At the r2SCAN shifted to the HSE06 gap level, CaH$_{6}$NaY [No. 174] shows a direct absorption onset at α = 1 μm⁻¹ of 4.67 eV, a calculated absorption onset relative to the band gap of 0.49 eV, a direct absorption onset at α = 10 μm⁻¹ of 4.72 eV, a coefficient of direct absorption for 589 nm light of 0.00 per μm and a maximum theoretical PV efficiency for a 0.5-micrometer-thick absorber (direct absorption only) of 0.0 %.

According to r2SCAN+rVV10 shifted to the HSE06 gap, C$_{10}$H$_{6}$F$_{4}$I$_{2}$N$_{2}$S [No. 2] has a direct absorption onset at α = 1 μm⁻¹ of 3.17 eV, a calculated absorption onset relative to the band gap of 0.01 eV, a direct absorption onset at α = 10 μm⁻¹ of 3.34 eV, a coefficient of direct absorption for 589 nm light of 0.00 per μm and a maximum theoretical PV efficiency for a 0.5-micrometer-thick absorber (direct absorption only) of 2.9 %.

According to r2SCAN+rVV10 shifted to the HSE06 gap, Bi$_{2}$Cl$_{9}$Tl$_{3}$ [No. 150] has a direct absorption onset at α = 1 μm⁻¹ of 4.12 eV, a calculated absorption onset relative to the band gap of 0.19 eV, a direct absorption onset at α = 10 μm⁻¹ of 4.22 eV, a coefficient of direct absorption for 589 nm light of 0.00 per μm and a maximum theoretical PV efficiency for a 0.5-micrometer-thick absorber (direct absorption only) of 0.0 %.

According to r2SCAN shifted to the HSE06 gap with spin–orbit coupling, Ge$_{2}$O$_{8}$PaSc [No. 119] has a direct absorption onset at α = 1 μm⁻¹ of 4.83 eV, a calculated absorption onset relative to the band gap of 0.09 eV, a direct absorption onset at α = 10 μm⁻¹ of 5.07 eV, a coefficient of direct absorption for 589 nm light of 0.00 per μm and a maximum theoretical PV efficiency for a 0.5-micrometer-thick absorber (direct absorption only) of 0.0 %.

At the r2SCAN shifted to the HSE06 gap level, cesium metatitanate (Cs$_{2}$TiO$_{3}$) [No. 63] shows a direct absorption onset at α = 1 μm⁻¹ of 5.34 eV, a calculated absorption onset relative to the band gap of 0.22 eV, a direct absorption onset at α = 10 μm⁻¹ of 5.66 eV, a coefficient of direct absorption for 589 nm light of 0.00 per μm and a maximum theoretical PV efficiency for a 0.5-micrometer-thick absorber (direct absorption only) of 0.0 %.

At the r2SCAN+rVV10 shifted to the HSE06 gap level, Cl$_{8}$Ge$_{2}$SnZn [No. 2] shows a direct absorption onset at α = 1 μm⁻¹ of 4.02 eV, a calculated absorption onset relative to the band gap of 0.23 eV, a direct absorption onset at α = 10 μm⁻¹ of 4.06 eV, a coefficient of direct absorption for 589 nm light of 0.00 per μm and a maximum theoretical PV efficiency for a 0.5-micrometer-thick absorber (direct absorption only) of 0.0 %.

At the r2SCAN shifted to the HSE06 gap level, K3SmTb2O6 [C2/m] (remark: 4f levels left out) shows a direct absorption onset at α = 1 μm⁻¹ of 5.55 eV, a calculated absorption onset relative to the band gap of 0.16 eV, a direct absorption onset at α = 10 μm⁻¹ of 5.72 eV, a coefficient of direct absorption for 589 nm light of 0.00 per μm and a maximum theoretical PV efficiency for a 0.5-micrometer-thick absorber (direct absorption only) of 0.0 %.

At the r2SCAN shifted to the HSE06 gap level, SrBiSbO6 [P-31c] shows a direct absorption onset at α = 1 μm⁻¹ of 3.66 eV, a calculated absorption onset relative to the band gap of 0.34 eV, a direct absorption onset at α = 10 μm⁻¹ of 4.18 eV, a coefficient of direct absorption for 589 nm light of 0.00 per μm and a maximum theoretical PV efficiency for a 0.5-micrometer-thick absorber (direct absorption only) of 0.7 %.

According to r2SCAN+rVV10 shifted to the HSE06 gap, Cl$_{6}$Hg$_{3}$Se$_{2}$Zr [No. 14] has a direct absorption onset at α = 1 μm⁻¹ of 4.06 eV, a calculated absorption onset relative to the band gap of 0.24 eV, a direct absorption onset at α = 10 μm⁻¹ of 4.23 eV, a coefficient of direct absorption for 589 nm light of 0.00 per μm and a maximum theoretical PV efficiency for a 0.5-micrometer-thick absorber (direct absorption only) of 0.0 %.

According to r2SCAN+rVV10 shifted to the HSE06 gap, Cs3Ca2CdCl9 [P-3m1] has a direct absorption onset at α = 1 μm⁻¹ of 6.18 eV, a calculated absorption onset relative to the band gap of 0.25 eV, a direct absorption onset at α = 10 μm⁻¹ of 6.46 eV, a coefficient of direct absorption for 589 nm light of 0.00 per μm and a maximum theoretical PV efficiency for a 0.5-micrometer-thick absorber (direct absorption only) of 0.0 %.

At the r2SCAN shifted to the HSE06 gap level, BeCdS$_{2}$ [No. 122] shows a direct absorption onset at α = 1 μm⁻¹ of 3.63 eV, a calculated absorption onset relative to the band gap of 0.11 eV, a direct absorption onset at α = 10 μm⁻¹ of 4.44 eV, a coefficient of direct absorption for 589 nm light of 0.00 per μm and a maximum theoretical PV efficiency for a 0.5-micrometer-thick absorber (direct absorption only) of 0.9 %.

According to r2SCAN+rVV10 shifted to the HSE06 gap, C$_{10}$H$_{8}$CdCl$_{2}$N$_{2}$ [No. 50] has a direct absorption onset at α = 1 μm⁻¹ of 4.31 eV, a calculated absorption onset relative to the band gap of 0.38 eV, a direct absorption onset at α = 10 μm⁻¹ of 5.02 eV, a coefficient of direct absorption for 589 nm light of 0.00 per μm and a maximum theoretical PV efficiency for a 0.5-micrometer-thick absorber (direct absorption only) of 0.0 %.

According to r2SCAN shifted to the HSE06 gap, Cl$_{2}$F$_{6}$K$_{3}$Ta [No. 164] has a direct absorption onset at α = 1 μm⁻¹ of 5.33 eV, a calculated absorption onset relative to the band gap of 0.01 eV, a direct absorption onset at α = 10 μm⁻¹ of 8.13 eV, a coefficient of direct absorption for 589 nm light of 0.00 per μm and a maximum theoretical PV efficiency for a 0.5-micrometer-thick absorber (direct absorption only) of 0.0 %.

According to r2SCAN+rVV10 shifted to the HSE06 gap, Br$_{2}$IIn [No. 12] has a direct absorption onset at α = 1 μm⁻¹ of 3.39 eV, a calculated absorption onset relative to the band gap of 0.42 eV, a direct absorption onset at α = 10 μm⁻¹ of 3.65 eV, a coefficient of direct absorption for 589 nm light of 0.00 per μm and a maximum theoretical PV efficiency for a 0.5-micrometer-thick absorber (direct absorption only) of 1.6 %.

According to r2SCAN+rVV10 shifted to the HSE06 gap, iridium trifluoride (IrF$_{3}$) [No. 12] has a direct absorption onset at α = 1 μm⁻¹ of 3.99 eV, a calculated absorption onset relative to the band gap of 0.28 eV, a direct absorption onset at α = 10 μm⁻¹ of 4.40 eV, a coefficient of direct absorption for 589 nm light of 0.00 per μm and a maximum theoretical PV efficiency for a 0.5-micrometer-thick absorber (direct absorption only) of 0.0 %.

At the r2SCAN+rVV10 shifted to the HSE06 gap level, Cs$_{5}$F$_{2}$NbS$_{4}$ [No. 38] shows a direct absorption onset at α = 1 μm⁻¹ of 3.77 eV, a calculated absorption onset relative to the band gap of 0.02 eV, a direct absorption onset at α = 10 μm⁻¹ of 3.83 eV, a coefficient of direct absorption for 589 nm light of 0.00 per μm and a maximum theoretical PV efficiency for a 0.5-micrometer-thick absorber (direct absorption only) of 0.4 %.

At the r2SCAN shifted to the HSE06 gap level, O$_{9}$Rh$_{2}$Se$_{3}$ [No. 176] shows a direct absorption onset at α = 1 μm⁻¹ of 3.44 eV, a calculated absorption onset relative to the band gap of 0.04 eV, a direct absorption onset at α = 10 μm⁻¹ of 3.67 eV, a coefficient of direct absorption for 589 nm light of 0.00 per μm and a maximum theoretical PV efficiency for a 0.5-micrometer-thick absorber (direct absorption only) of 1.5 %.

According to r2SCAN shifted to the HSE06 gap with spin–orbit coupling, Pb4SnF10 [R-3m] has a direct absorption onset at α = 1 μm⁻¹ of 4.35 eV, a calculated absorption onset relative to the band gap of 0.17 eV, a direct absorption onset at α = 10 μm⁻¹ of 5.22 eV, a coefficient of direct absorption for 589 nm light of 0.00 per μm and a maximum theoretical PV efficiency for a 0.5-micrometer-thick absorber (direct absorption only) of 0.0 %.

According to r2SCAN+rVV10 shifted to the HSE06 gap, KCa2PuBr8 [P2/m] has a direct absorption onset at α = 1 μm⁻¹ of 4.67 eV, a calculated absorption onset relative to the band gap of 1.26 eV, a direct absorption onset at α = 10 μm⁻¹ of 5.87 eV, a coefficient of direct absorption for 589 nm light of 0.00 per μm and a maximum theoretical PV efficiency for a 0.5-micrometer-thick absorber (direct absorption only) of 0.1 %.

At the r2SCAN+rVV10 shifted to the HSE06 gap level, O$_{7}$STe$_{2}$ [No. 31] shows a direct absorption onset at α = 1 μm⁻¹ of 4.60 eV, a calculated absorption onset relative to the band gap of 0.15 eV, a direct absorption onset at α = 10 μm⁻¹ of 4.84 eV, a coefficient of direct absorption for 589 nm light of 0.00 per μm and a maximum theoretical PV efficiency for a 0.5-micrometer-thick absorber (direct absorption only) of 0.0 %.

At the r2SCAN+rVV10 shifted to the HSE06 gap level, C$_{4}$H$_{3}$BrN$_{2}$O [No. 14] shows a direct absorption onset at α = 1 μm⁻¹ of 3.43 eV, a calculated absorption onset relative to the band gap of 0.05 eV, a direct absorption onset at α = 10 μm⁻¹ of 3.51 eV, a coefficient of direct absorption for 589 nm light of 0.00 per μm and a maximum theoretical PV efficiency for a 0.5-micrometer-thick absorber (direct absorption only) of 1.6 %.

At the r2SCAN shifted to the HSE06 gap level, KNaGdNbO5 [P4/nmm] shows a direct absorption onset at α = 1 μm⁻¹ of 5.75 eV, a calculated absorption onset relative to the band gap of 1.02 eV, a direct absorption onset at α = 10 μm⁻¹ of 5.90 eV, a coefficient of direct absorption for 589 nm light of 0.00 per μm and a maximum theoretical PV efficiency for a 0.5-micrometer-thick absorber (direct absorption only) of 0.0 %.

At the r2SCAN shifted to the HSE06 gap level, PrGdCu2O2S2 [P4mm, tetragonal] (remark: 4f levels left out) shows a direct absorption onset at α = 1 μm⁻¹ of 2.85 eV, a calculated absorption onset relative to the band gap of 0.06 eV, a direct absorption onset at α = 10 μm⁻¹ of 3.48 eV, a coefficient of direct absorption for 589 nm light of 0.00 per μm and a maximum theoretical PV efficiency for a 0.5-micrometer-thick absorber (direct absorption only) of 6.1 %.

According to r2SCAN shifted to the HSE06 gap, AgInMg$_{2}$S$_{4}$ [No. 121] has a direct absorption onset at α = 1 μm⁻¹ of 2.85 eV, a calculated absorption onset relative to the band gap of 0.03 eV, a direct absorption onset at α = 10 μm⁻¹ of 3.90 eV, a coefficient of direct absorption for 589 nm light of 0.00 per μm and a maximum theoretical PV efficiency for a 0.5-micrometer-thick absorber (direct absorption only) of 6.2 %.

According to r2SCAN shifted to the HSE06 gap, Na2Sn(BO3)2 [R-3] has a direct absorption onset at α = 1 μm⁻¹ of 5.97 eV, a calculated absorption onset relative to the band gap of 0.68 eV, a direct absorption onset at α = 10 μm⁻¹ of 6.68 eV, a coefficient of direct absorption for 589 nm light of 0.00 per μm and a maximum theoretical PV efficiency for a 0.5-micrometer-thick absorber (direct absorption only) of 0.0 %.

At the r2SCAN shifted to the HSE06 gap level, barium metatantalate (BaTa$_{2}$O$_{6}$) [No. 55] shows a direct absorption onset at α = 1 μm⁻¹ of 5.18 eV, a calculated absorption onset relative to the band gap of 0.71 eV, a direct absorption onset at α = 10 μm⁻¹ of 5.32 eV, a coefficient of direct absorption for 589 nm light of 0.00 per μm and a maximum theoretical PV efficiency for a 0.5-micrometer-thick absorber (direct absorption only) of 0.0 %.

According to r2SCAN shifted to the HSE06 gap, NaMg2AlF8 [Cmmm] has a direct absorption onset at α = 1 μm⁻¹ of 9.40 eV, a calculated absorption onset relative to the band gap of 0.12 eV, a direct absorption onset at α = 10 μm⁻¹ of 10.34 eV, a coefficient of direct absorption for 589 nm light of 0.00 per μm and a maximum theoretical PV efficiency for a 0.5-micrometer-thick absorber (direct absorption only) of 0.0 %.

According to r2SCAN+rVV10 shifted to the HSE06 gap, Cl$_{2}$Cs$_{3}$I [No. 164] has a direct absorption onset at α = 1 μm⁻¹ of 5.10 eV, a calculated absorption onset relative to the band gap of 0.11 eV, a direct absorption onset at α = 10 μm⁻¹ of 5.81 eV, a coefficient of direct absorption for 589 nm light of 0.00 per μm and a maximum theoretical PV efficiency for a 0.5-micrometer-thick absorber (direct absorption only) of 0.0 %.

At the r2SCAN+rVV10 shifted to the HSE06 gap level, Cs$_{2}$IN$_{3}$ [No. 127] shows a direct absorption onset at α = 1 μm⁻¹ of 5.50 eV, a calculated absorption onset relative to the band gap of 0.18 eV, a direct absorption onset at α = 10 μm⁻¹ of 5.77 eV, a coefficient of direct absorption for 589 nm light of 0.00 per μm and a maximum theoretical PV efficiency for a 0.5-micrometer-thick absorber (direct absorption only) of 0.0 %.

According to r2SCAN+rVV10 shifted to the HSE06 gap, C6H20N2O8P2 [P21/c] has a direct absorption onset at α = 1 μm⁻¹ of 8.35 eV, a calculated absorption onset relative to the band gap of 0.51 eV, a direct absorption onset at α = 10 μm⁻¹ of 8.99 eV, a coefficient of direct absorption for 589 nm light of 0.00 per μm and a maximum theoretical PV efficiency for a 0.5-micrometer-thick absorber (direct absorption only) of 0.0 %.

At the r2SCAN+U shifted to the HSE06 gap level, CoF$_{2}$O$_{3}$W [No. 63] shows a direct absorption onset at α = 1 μm⁻¹ of 4.01 eV, a calculated absorption onset relative to the band gap of 0.05 eV, a direct absorption onset at α = 10 μm⁻¹ of 4.62 eV, a coefficient of direct absorption for 589 nm light of 0.00 per μm and a maximum theoretical PV efficiency for a 0.5-micrometer-thick absorber (direct absorption only) of 0.0 %.

According to r2SCAN shifted to the HSE06 gap, strontium pyroborate (Sr$_{2}$B$_{2}$O$_{5}$) [No. 14] has a direct absorption onset at α = 1 μm⁻¹ of 6.80 eV, a calculated absorption onset relative to the band gap of 0.71 eV, a direct absorption onset at α = 10 μm⁻¹ of 7.76 eV, a coefficient of direct absorption for 589 nm light of 0.00 per μm and a maximum theoretical PV efficiency for a 0.5-micrometer-thick absorber (direct absorption only) of 0.0 %.